HSE06 + spin-orbit coupling run on tetragonal MgZrPt₂Sb₂ (space group I4̄2d, tetragonal), free carriers (electrons) finished: S (300 K, doping 1e+18 cm⁻³) = -282 μV/K, S (300 K, doping 1e+19 cm⁻³) = -122 μV/K, S (300 K, doping 1e+20 cm⁻³) = -54 μV/K, S (300 K, doping 1e+21 cm⁻³) = -66 μV/K
r2SCAN meta-GGA run on rhombohedral KTe₃O₆F (space group R3̄, rhombohedral), at T = 300 K finished: frequency ω at which the normalized cumulative κ_L reaches 50% = 37 cm-1, frequency ω at which the normalized cumulative κ_L reaches 90% = 200 cm-1
r²SCAN+U run on β-MnO2 (space group P42/mnm), at 600 K finished: third-order force as a percentage of the second-order force for classical thermal displacements = 17, percentage contribution of four-phonon processes to the scattering of heat-carrying phonons = 8, off-diagonal contribution to lattice thermal conductivity in percent = 1
r2SCAN meta-GGA run on rhombohedral Ca₂Ni₃Cu (space group R3̄m, rhombohedral) finished: Drude plasma frequency = 3.6 eV, v_F,rms = 0.33 ×10⁶ m/s, ħω_ln = 17 meV, coupling-weighted RMS phonon energy = 18 meV, electron-phonon coupling constant λ times mean square phonon energy = 85 meV², λ-weighted median phonon energy = 18 meV
r²SCAN+rVV10 run on FeZr6Cl15 (space group Im-3m) finished: Fe–Zr nearest-neighbor distance = 2.44 Å, Zr–Cl nearest-neighbor distance = 2.54 Å
r2SCAN meta-GGA run on CaMgO2 (space group Pmmn), at 300 K finished: frequency ω at which the normalized cumulative κ_L reaches 50% = 110 cm-1, frequency ω at which the normalized cumulative κ_L reaches 90% = 371 cm-1
HSE06 + spin-orbit coupling run on marcasite-type RuTe₂ finished: S_undoped(600 K) = 302 μV/K, S_undoped(900 K) = 156 μV/K
r2SCAN meta-GGA run on BiInO3 (space group Pnma), at 300 K finished: third-order force as a percentage of the second-order force for classical thermal displacements = 17, percentage contribution of four-phonon processes to the scattering of heat-carrying phonons = 23, off-diagonal contribution to lattice thermal conductivity in percent = 20
r2SCAN meta-GGA run on orthorhombic Sc₂GeS₄ (space group Pnma, orthorhombic) finished: total (electronic + ionic) dielectric constant = 46.6
HSE06 + spin-orbit coupling run on BTe (space group R-3m), holes finished: largest ratio of power factor to scattering time at room temperature = 8.8 ×10¹⁰ W/(m K² s), largest ratio of power factor to scattering time at 600 K = 20 ×10¹⁰ W/(m K² s), largest ratio of power factor to scattering time at 900 K = 30 ×10¹⁰ W/(m K² s)
r²SCAN + spin-orbit coupling run on Pb3O4 (space group P42/mbc), holes finished: S (600 K, doping 1e+18 cm⁻³) = 728 μV/K, S (600 K, doping 1e+19 cm⁻³) = 530 μV/K, S (600 K, doping 1e+20 cm⁻³) = 332 μV/K, S (600 K, doping 1e+21 cm⁻³) = 139 μV/K
HSE06 hybrid DFT run on Cs2LiCr(CN)6 (space group Fm-3m) finished: electronic contribution to the dielectric constant = 2.46, refractive index n = 1.57, double refraction = 0.000, below-bandgap Fresnel reflectance = 0.049, clamped-ion polarisability = 24.4 Å³ per formula unit
r2SCAN meta-GGA run on tetragonal Lu₂MoO₆ (space group I4̄2m, tetragonal) finished: largest linear electro-optic coefficient = 0.63 pm/V, maximum electro-optic figure of merit n³r = 5.12 pm/V, maximum n³r/ε with ε along the applied field = 0.57 pm/V
r2SCAN meta-GGA run on hexagonal Rb₂GeSi₃O₉ (space group P6₃/m, hexagonal) finished: energy above the ground-state hull = 0.0 meV per atom, cohesive energy (E_coh) = 5.65 eV atom⁻¹, density ρ = 3.98 g/cm³
r2SCAN meta-GGA run on SnGe3 (space group P-4m2), at 300 K (remark: metallic, and in good metals electrons carry most of the heat; the lattice part leaves out scattering by electrons, so may be too high) finished: κ_ph = 31 W m⁻¹ K⁻¹, lattice thermal conductivity κ_pure of isotopically pure material = 34 W m⁻¹ K⁻¹, polycrystalline lattice thermal conductivity (100 nm grain size) = 11 W m⁻¹ K⁻¹, lattice thermal diffusivity α_L = 20 mm²/s, constant-volume heat capacity = 1.51 MJ/(m³ K), C_v-weighted anharmonic phonon linewidth as % of frequency = 0.52
r2SCAN meta-GGA run on Y2TeO6 (space group P212121) finished: phonon cut-off frequency ν_max = 767 cm-1, highest zone-centre LO frequency = 767 cm-1, first moment of the normalized phonon density of states = 370 cm-1, Debye temperature from the mean phonon frequency = 710 K, width of the widest forbidden frequency range between phonon bands = 0 cm-1, energy of zero-point lattice vibrations = 68.8 meV per atom
r2SCAN meta-GGA run on triclinic BaGa₂SiS₆ (space group P1, triclinic), at T = 600 K finished: κ_ph = 0.61 W m⁻¹ K⁻¹, lattice thermal conductivity κ_pure of isotopically pure material = 0.61 W m⁻¹ K⁻¹, polycrystalline lattice thermal conductivity (100 nm grain size) = 0.55 W m⁻¹ K⁻¹, lattice thermal diffusivity α_L = 0.35 mm²/s, constant-volume heat capacity = 1.72 MJ/(m³ K), C_v-weighted anharmonic phonon linewidth as % of frequency = 5.0
r2SCAN meta-GGA run on orthorhombic Na₄VO₄(OH) (space group Pnma, orthorhombic) finished: mean on-site interatomic force constant (IFC) for Na = 58 N/m, mean on-site interatomic force constant (IFC) for V = 834 N/m, mean on-site interatomic force constant (IFC) for O = 249 N/m, mean on-site interatomic force constant (IFC) for H = 281 N/m
HSE06 hybrid DFT run on SrCuP2O7 (space group P21/c) finished: electronic contribution to the dielectric constant = 2.81, refractive index n = 1.68, double refraction = 0.061, below-bandgap Fresnel reflectance = 0.064, clamped-ion polarisability = 12.3 Å³ per formula unit
r²SCAN+rVV10 and r²SCAN run on orthorhombic Se (space group C222₁, orthorhombic) finished: strongest infrared line wavenumber = 296 cm-1, intensity of the strongest IR band = 6.20 km/mol, ΣI_IR = 9.31 km/mol, highest polar LO phonon frequency = 298 cm-1
r2SCAN meta-GGA run on delafossite YbAgO₂, at T = 300 K finished: cutoff frequency for 50% of the phonon heat transport in 100 nm grains = 89 cm-1, cutoff frequency for 90% of the phonon heat transport in 100 nm grains = 186 cm-1
HSE06 + spin-orbit coupling run on orthorhombic ordered Ba₁.₅Sr₀.₅Ge (space group Ibam, orthorhombic), free carriers (electrons) finished: maximum S²σ/τ at room temperature for abs(S) ≥ 100 μV/K = 2.1 ×10¹⁰ W/(m K² s), maximum S²σ/τ at 600 K for abs(S) ≥ 100 μV/K = 7.3 ×10¹⁰ W/(m K² s)
HSE06 + spin-orbit coupling run on Ba2SeS (space group R-3m), holes finished: S (600 K, doping 1e+18 cm⁻³) = 676 μV/K, S (600 K, doping 1e+19 cm⁻³) = 479 μV/K, S (600 K, doping 1e+20 cm⁻³) = 292 μV/K, S (600 K, doping 1e+21 cm⁻³) = 145 μV/K
r²SCAN + spin-orbit coupling run on CsMgI3 (space group P63/mmc), electrons finished: S (600 K, doping 1e+18 cm⁻³) = -557 μV/K, S (600 K, doping 1e+19 cm⁻³) = -360 μV/K, S (600 K, doping 1e+20 cm⁻³) = -178 μV/K, S (600 K, doping 1e+21 cm⁻³) = -56 μV/K